Computed values

Task: estimate the r²SCAN result for Zr at the Σ13 (320) symmetric tilt grain boundary about [001] in fcc Cu (X_Cu substitutional at the GB, distance to GB plane 2.7 Å, one X atom per 0.69 nm²) (remark: this method missed its lab check).
Answer: segregation energy from a substitutional site in bulk Cu (negative if bound) -0.90 eV